Simulation summary

At the one-shot HSE06 on r²SCAN+rVV10 orbitals and geometries level, a free-standing (1̄11) slab of monoclinic (P21/c) HfO₂ with 6 cation layers (2 substitutional Lu (Hf site, second cation layer) and 1 V_O per 44 Å² supercell, clean slab) (remark: the same calculation in r2SCAN+rVV10 missed its lab check; includes a move of the O vacancy to the surface) shows a segregation energy of Lu from the film's middle, negative if favorable of -0.464 eV per Lu.